DFT results

DFT-LDA gives antimony on the sulfur site (4-fold site) in TiVS₃ (space group P2₁/m) (site fraction 1/18) (remark: doubtful: it includes the strain energy of another functional's geometry) a ΔE_sub of 2.8 eV.
HSE predicts that germanium on the silicon site (next to 1 Ir, 4 Ni and 4 Pd) in IrPdNi₂Si₂ (space group P4mm) (site fraction 1/8) (remark: doubtful: it includes the strain energy of another functional's geometry) has a ΔE_sub of 0.8 eV.